Calculated properties

rev-vdW-DF2 predicts that NH-precovered Ir(111) (5.6 NH per nm²) with adsorbed Ir(CH2CHCH2)(CO)3 (supercell area of 1.61 nm²) (remark: a bond is so stretched that an adsorbate may be little more than its pieces; a ligand is bound by another atom than usual; the layer rearranges into a higher form than its reference, and a lower one may exist; an adsorbed state may be short-lived; the layer has a lower arrangement that the search missed; the search may have missed a lower arrangement of the layer) has a shortest bond from adsorbate Ir to surface Ir of 2.70 Å, a shortest bond from adsorbate C to surface Ir of 1.95 Å, a longest Ir-C bond length within the adsorbate of 2.24 Å, a longest C-C bond length within the adsorbate of 1.43 Å and a longest C-O bond length within the adsorbate of 1.24 Å.